Calculated properties

Compound; Theory; Remark; Result
adsorbed Co monomer on Ti(0001) stretched biaxially by 1.5%; transition-state theory on RPBE with PBEsol's prefactor; "not checked against measurements; the adatom is metastable, as it's lower once it enters or rearranges the surface; functionals disagree on its spin"; "rate per path of hopping in the easiest direction (25 °C) 6.9e+08 s⁻¹; rate per path of hopping in the easiest direction (100 °C) 3.8e+09 s⁻¹; rate per path of hopping in the easiest direction (250 °C) 2.6e+10 s⁻¹; rate per path of hopping in the easiest direction (400 °C) 7.5e+10 s⁻¹"
adsorbed Ru monomer on Au(111) stretched biaxially by 1.5%; transition-state theory on PBEsol with r2SCAN+rVV10's prefactor; "not checked against measurements; only a scale, as the barrier is under 3 kT"; "rate per path of hopping in the easiest direction (250 °C) 2.3e+11 s⁻¹; rate per path of hopping in the easiest direction (400 °C) 3.9e+11 s⁻¹"
single fluorine atom on the (0001) face of osmium; transition-state theory on PBEsol with r2SCAN+rVV10's prefactor; the same calculation in r2SCAN+rVV10 missed its lab check on barriers; "rate per path of hopping in the easiest direction (25 °C) 1.8e+09 s⁻¹; rate per path of hopping in the easiest direction (100 °C) 8.9e+09 s⁻¹; rate per path of hopping in the easiest direction (250 °C) 5.4e+10 s⁻¹; rate per path of hopping in the easiest direction (400 °C) 1.5e+11 s⁻¹"
isolated Ta adatom on strained Cu(110) (in-plane ε_xx = ε_yy = −3%); transition-state theory on r2SCAN+rVV10; "not checked against measurements; the adatom is metastable, as it's lower once it enters or rearranges the surface; the adatom is partly embedded, or the surface buckles under it; the prefactor is assumed, and may be tenfold off"; "rate per path of hopping in the easiest direction (25 °C) 1.8e+06 s⁻¹; rate per path of hopping in the easiest direction (100 °C) 3.5e+07 s⁻¹; rate per path of hopping in the easiest direction (250 °C) 1.1e+09 s⁻¹; rate per path of hopping in the easiest direction (400 °C) 7.2e+09 s⁻¹"
individual S atom on an uncovered NiAl(110) substrate; transition-state theory on RPBE with r2SCAN+rVV10's prefactor; the same calculation in r2SCAN+rVV10 missed its lab check on barriers; "rate per path of hopping in the easiest direction (25 °C) 6000 s⁻¹; rate per path of hopping in the easiest direction (100 °C) 350000 s⁻¹; rate per path of hopping in the easiest direction (250 °C) 3.7e+07 s⁻¹; rate per path of hopping in the easiest direction (400 °C) 4.8e+08 s⁻¹"
a single Ni adatom on monolayer 1T-PtSe2; transition-state theory on PBEsol with r2SCAN+rVV10's prefactor; the same calculation in r2SCAN+rVV10 missed its lab check on barriers; "rate per path of hopping in the easiest direction (25 °C) 23000 s⁻¹; rate per path of hopping in the easiest direction (100 °C) 1.1e+06 s⁻¹; rate per path of hopping in the easiest direction (250 °C) 8.9e+07 s⁻¹; rate per path of hopping in the easiest direction (400 °C) 1e+09 s⁻¹"
single silver atom on the (100) face of tantalum; transition-state theory on RPBE with r2SCAN+rVV10's prefactor; the same calculation in r2SCAN+rVV10 missed its lab check on barriers; "rate per path of hopping in the easiest direction (25 °C) 910000 s⁻¹; rate per path of hopping in the easiest direction (100 °C) 1.7e+07 s⁻¹; rate per path of hopping in the easiest direction (250 °C) 4.6e+08 s⁻¹; rate per path of hopping in the easiest direction (400 °C) 2.9e+09 s⁻¹"
single bismuth atom on the (110) face of niobium; transition-state theory on PBEsol with r2SCAN+rVV10's prefactor; the same calculation in r2SCAN+rVV10 missed its lab check on barriers; "rate per path of hopping in the easiest direction (25 °C) 3.3e+06 s⁻¹; rate per path of hopping in the easiest direction (100 °C) 4.3e+07 s⁻¹; rate per path of hopping in the easiest direction (250 °C) 8e+08 s⁻¹; rate per path of hopping in the easiest direction (400 °C) 4e+09 s⁻¹"
lone Ni adatom on biaxially stretched single-layer WS2 (3% tensile strain); transition-state theory on HSE06//r2SCAN+rVV10 with r2SCAN+rVV10's prefactor; the same calculation in r2SCAN+rVV10 missed its lab check on barriers; "rate per path of hopping in the easiest direction (25 °C) 0.42 s⁻¹; rate per path of hopping in the easiest direction (100 °C) 180 s⁻¹; rate per path of hopping in the easiest direction (250 °C) 170000 s⁻¹; rate per path of hopping in the easiest direction (400 °C) 7.9e+06 s⁻¹"
single antimony atom on the (0001) face of rhenium; transition-state theory on PBEsol with r2SCAN+rVV10's prefactor; the same calculation in r2SCAN+rVV10 missed its lab check on barriers; "rate per path of hopping in the easiest direction (25 °C) 1.3e+10 s⁻¹; rate per path of hopping in the easiest direction (100 °C) 3.3e+10 s⁻¹"
a single Ir adatom on monolayer 1T-HfSe2; transition-state theory on rev-vdW-DF2; "the same calculation in r2SCAN+rVV10 missed its lab check on barriers; the prefactor is assumed, and may be tenfold off"; "rate per path of hopping in the easiest direction (25 °C) 25000 s⁻¹; rate per path of hopping in the easiest direction (100 °C) 1.5e+06 s⁻¹; rate per path of hopping in the easiest direction (250 °C) 1.8e+08 s⁻¹; rate per path of hopping in the easiest direction (400 °C) 2.7e+09 s⁻¹"
individual Ta atom on an uncovered TiC(100) substrate; transition-state theory on RPBE with r2SCAN+rVV10's prefactor; the same calculation in r2SCAN+rVV10 missed its lab check on barriers; "rate per path of hopping in the easiest direction (25 °C) 2.6e-06 s⁻¹; rate per path of hopping in the easiest direction (100 °C) 0.013 s⁻¹; rate per path of hopping in the easiest direction (250 °C) 230 s⁻¹; rate per path of hopping in the easiest direction (400 °C) 52000 s⁻¹"
Ga monomer on monolayer MoTe2; transition-state theory on PBEsol with r2SCAN+rVV10's prefactor; the same calculation in r2SCAN+rVV10 missed its lab check on barriers; "rate per path of hopping in the easiest direction (25 °C) 1.3e+09 s⁻¹; rate per path of hopping in the easiest direction (100 °C) 6.9e+09 s⁻¹; rate per path of hopping in the easiest direction (250 °C) 4.5e+10 s⁻¹; rate per path of hopping in the easiest direction (400 °C) 1.3e+11 s⁻¹"
single silver atom on the (0001) face of hafnium; transition-state theory on r2SCAN+rVV10 with PBEsol's prefactor; "this method missed its lab check on barriers; the slab's magnetism may be an artefact"; "rate per path of hopping in the easiest direction (25 °C) 1.8e+10 s⁻¹; rate per path of hopping in the easiest direction (100 °C) 4.3e+10 s⁻¹"
single sulfur atom on the (211) face of tungsten; transition-state theory on PBEsol; the same calculation in r2SCAN+rVV10 missed its lab check on barriers; "rate per path of hopping in the easiest direction (25 °C) 2.5e+08 s⁻¹; rate per path of hopping in the easiest direction (100 °C) 1.9e+09 s⁻¹; rate per path of hopping in the easiest direction (250 °C) 2e+10 s⁻¹; rate per path of hopping in the easiest direction (400 °C) 7.2e+10 s⁻¹"
lone Ni adatom on biaxially stretched single-layer MoS2 (3% tensile strain); transition-state theory on PBEsol with r2SCAN+rVV10's prefactor; the same calculation in r2SCAN+rVV10 missed its lab check on barriers; "rate per path of hopping in the easiest direction (25 °C) 0.061 s⁻¹; rate per path of hopping in the easiest direction (100 °C) 38 s⁻¹; rate per path of hopping in the easiest direction (250 °C) 57000 s⁻¹; rate per path of hopping in the easiest direction (400 °C) 3.3e+06 s⁻¹"